Q: What does HSE06 give for interstitial O near the interface of amorphous Al2O3 on amorphous In3GaZn2O8 (3.4 Å into the amorphous In3GaZn2O8 from interface 2, bonded to 1 In + 1 O + 1 Zn at charge 0, bonded to 1 In + 2 Zn at charge -2, Fermi level at the VBM of amorphous In3GaZn2O8, against O2 molecules) (remark: one site in one model; the defect moves or rebonds away from this site; not converged with the cell's size; its depth differs with its charge; not checked against measurements)?
A: The formation energy (charge -2) is 3.38 eV.

Task: estimate the harmonic transition-state theory on rev-vdW-DF2 result for the reaction Ru(cyclo[CCHCHCHCH])(Cp)* → Ru(Cp)* + cyclo[CCHCHCHCH]* on Ru(0001) (remark: this method missed its lab check on barriers; an adsorbate's ring lies on the surface, and has nearly left its metal).
Answer: log10 of the forward rate constant in s⁻¹ (200 °C) 4.9, log10 of the forward rate constant in s⁻¹ (300 °C) 6.3 and log10 of the forward rate constant in s⁻¹ (400 °C) 7.4

Q: What does rev-vdW-DF2 give for CH2 adsorbed on C6H6-precovered Mo(110) with 1.7 C6H6 per nm² (supercell area of 1.75 nm²)?
A: The net Bader charge on the adsorbate is -0.84 e, the work function change on adsorption is -0.01 eV and the highest harmonic wavenumber of the adsorbate is 2931 cm-1.

Q: What does PBEsol give for an ordered alloy with S on 1 of 8 N sites in TiN (space group Fm-3m) (neutral Ti8N7S cell of symmetry Fm-3m, in tension along [100], other stresses relaxed)?
A: The true tensile stress (at 15% tensile strain) is 30.9 GPa, the true tensile stress (at 17.5% tensile strain) is 30.7 GPa and the true tensile stress (at 20% tensile strain) is 30.0 GPa.

Task: estimate the r2SCAN on r2SCAN+rVV10 geometries result for a Cl atom (bonded to Si; one of 2 alike) of intact adsorbed SiMeCl3 on Ir(111), with a quarter layer of O in fcc hollows (2×2) (coverage 0.98 per nm²) (remark: at best metastable, as a reacted form is lower).
Answer: Bader charge of Cl (ground state) -0.74 e

Task: estimate the HSE06 on r2SCAN geometries result for InSb (F-43m) with Sn replacing 3.12% of the In atoms (4.5×10²⁰ cm⁻³) (neutral dopants in a periodic supercell, lattice constants fixed at the undoped r2SCAN+rVV10 values, without SOC) (remark: this method missed its lab check).
Answer: calculated change in the band gap (undoped host with as many electrons in jellium) -0.012 eV

Q: What does RPBE-D3(0) on r2SCAN+rVV10 geometries give for one hydrogen atom on free-standing monolayer hexagonal BN with a Stone–Wales defect (as landed from above on the face-asymmetric relaxed defect (upper side defined)) (remark: the atom heals the defect)?
A: The net spin moment is 1 μB.

Q: What does harmonic transition-state theory on RPBE//rev-vdW-DF2 give for the reaction Si3H8* → SiH3SiHSiH3* + H* on Si-terminated PtSi(011) (axes b < a < c) precovered with 5.1 F per nm² (supercell area of 1.58 nm²)?
A: The log10 of the backward rate constant in s⁻¹ (300 °C, per site at unit coverages) is 11.5.

Q: What does r2SCAN give for Si on As's site next to interstitial H in cubic BAs (space group F-43m) (charge 0, Cs symmetry, local vibrational mode: the highest of 9, mainly a stretch of B-H) (remark: rough, as the stretch pulls hard on its neighbours)?
A: The harmonic wavenumber is 2602 cm-1, the harmonic wavenumber (64-site cell, one k-point) is 2620 cm-1, the harmonic wavenumber (D in place of the defect's H) is 1876 cm-1 and the harmonic wavenumber (¹⁰B in place of ¹¹B at a B 1.22 Å from the defect's H) is 2607 cm-1.

Q: What does rev-vdW-DF2//r2SCAN+rVV10 give for NO adsorbed on GaN(0001) with OH on 3/4 of the top Ga atoms and H2O on the remaining 1/4 (molecular adsorption, coverage 0.95 nm⁻²) (remark: not checked against measurements; the slab has an unscreened polarization field; the surface is metastable, as it has a lower form)?
A: The adsorption energy (negative if bound) is -0.22 eV.

Q: What does r2SCAN give for an In atom (bonded to 5 O; 2.74 Å from the defect) at interstitial H (charge -1; as a hydroxyl; nearest metals In at 2.1 Å, In at 2.4 Å, In at 2.4 Å, In at 2.7 Å and In at 2.8 Å) in non-crystalline In-Ga oxide of metal composition In:Ga = 2:1 (remark: not checked against measurements; a learned potential made the glass; the structure isn't a minimum in HSE06; it may ionize in a larger cell; metals trap two of the electrons, and in HSE06 such forms are almost never as stable as charge +1; without the cell's charged background, about 0.2 eV higher per unit of positive charge; with the core hole its sign may differ)?
A: The initial-state In 1s binding-energy shift (relative to its element's mean in the defect-free film) is -0.13 eV and the initial-state In 1s binding-energy shift (relative to the same atom without the defect) is 0.03 eV.

Task: estimate the rev-vdW-DF2 result for the band of the O-H stretch of hydrogen-bonded OH bonded to two Zn (one mode per cell) at the reacting site before the step O-SiH2(NEt2)* + H2O → O-SiH2(OH)* + HNEt2 (earlier: SiH2(NEt2)2 binds at O-H and loses NEt2 as HNEt2) on amorphous InGaZnO4 surface model (OH coverage = 6.9 nm⁻²) (1.2 nm² surface cell) (remark: one small patch, and a learned potential made the glass).
Answer: mean length of the stretching bonds 0.985 Å